Calculations on Ti4Nb2In3N3 [No. 15] with r²SCAN yield a field gradient Vzz (Nb) of 2.67 ×10²¹ V/m², a field gradient's asymmetry (Nb) of 0.36, a quadrupole coupling size (Nb) of 20.6 MHz and a highest NQR line (Nb) of 3.40 MHz. With r²SCAN, we obtain for PbSbO2Cl [No. 63] a field gradient Vzz (Pb) of -4.14 ×10²¹ V/m², a field gradient's asymmetry (Pb) of 0.21, a field gradient Vzz (Sb) of -28.9 ×10²¹ V/m², a field gradient's asymmetry (Sb) of 0.20, a quadrupole coupling size (Sb) of 379 MHz and a highest NQR line (Sb) of 113 MHz.